DFT results

According to HSE, Hf substituting for Ti (next to 4 Pt, 4 Ti and 4 Zn) in Ti3Pt2Zn (Pmma) (1 in 12) (remark: doubtful) has a net spin moment of the cell of 8.297 μB and a largest spin moment on one atom of 0.860 μB.
According to GGA-PBEsol, cadmium incorporated on the aluminum sublattice (Cd_Al) (site 2 of 3) in monoclinic ScGa3Al3N7 (Cm, monoclinic) (1 of 9 replaced) has a net spin moment of the cell of 1 μB and a largest spin moment on one atom of 0.152 μB.